{"compound": "monoclinic hafnium dioxide", "space_group": "P21/c", "system": "C-Sn pair (CO–SnHf), charge +1, spin 1/2, on the O site with 3 Hf at a mean 2.08 Å, about C1 symmetry, nucleus: Hf with 6 O at 2.04 to 2.17 Å and 1 C at 2.33 Å, 2.33 Å from the atom with the most spin", "method": "r2SCAN on HSE06 geometries", "remark": "this charge is never the stable one", "integrated spin magnetization in the atom's Voronoi volume [electrons]": 0.081}